Computed values

According to DFT (r2SCAN), monoclinic MgZnWN3 in Cc (remark: the magnetic order is undecided) has a largest atomic moment of 0.14 μB, a magnetisation of 0.07 T, a size of the spin polarisation at Fermi level of 50 % and a lead of parallel spins over the best other order of 0.5 meV per magnetic atom.